First-principles data

Q: What does PBEsol give for fcc Rh Σ5 (210)[001] symmetric tilt grain boundary with Ta segregant (1.24 solute atoms per nm²) (remark: the same calculation in r2SCAN missed its lab check)?
A: The minimum segregation energy over all sites, relative to the most stable bulk Rh site (negative if bound) is -0.12 eV.